First-principles data

a free-standing (001) film of 4 cation layers cut from polar orthorhombic (Pca21) ZrO2, polar axis c, with 2 × (O replaced by 2 F) on each face per 27 Å² cell, faces named by its polarization as cut; PBEsol on r2SCAN+rVV10 geometries (remark: not checked against measurements); bulk energy difference ΔE, parent phase minus monoclinic (P21/c) phase 52.3 meV per cation
free-standing Hf<sub>0.5</sub>Zr<sub>0.5</sub>O<sub>2</sub> slab (parent phase: tetragonal P42/nmc, orientation: (100), cation layers: 8), indices based on a 3.6 × 3.6 × 5.2 Å unit cell, alternating Hf/Zr layers, 1 NH substituted for O per 37 Å² on each side; HSE06 on r2SCAN+rVV10 geometries (remark: not checked against measurements); bulk energy difference ΔE, parent phase minus monoclinic (P21/c) phase 124.3 meV per cation
a free-standing (101) film of 5 cation layers cut from tetragonal (P42/nmc) HfO2, indexed on a 3.6 × 3.6 × 5.2 Å cell, with 3 HCl taken up on each face per 45 Å² cell; LDA on r2SCAN+rVV10 geometries (remark: not checked against measurements); bulk energy difference ΔE, parent phase minus monoclinic (P21/c) phase 114.6 meV per cation